ScRuGe2 (No. 55) | r²SCAN | elongation of the equilibrium crystal habit: 1.15 | degree of flatness of the equilibrium particle shape: 1.002 | Wulff area ratio A_{hkl}/A_total for the dominant form: 30 % | weighted surface energy γ̄ (Wulff shape): 1.46 J m⁻² | E_form (5 nm NP): -0.497 eV/atom | equilibrium crystal shape (ECS) sphericity Ψ: 0.93